Computed values

| crystal | symmetry | functional | calculated electronic band gap [eV] |
|---|---|---|---|
| Ag2SBr2 | C2/m | hybrid DFT (HSE06) | 0.00 |
| FrCdCmSe3 | #63 | r2SCAN+rVV10 | 2.43 |
| Al2Pd2Mg | #127 | DFT (r2SCAN) | 0.00 |
| Sr6N2Te3 | #139 | hybrid DFT (HSE06) | 1.63 |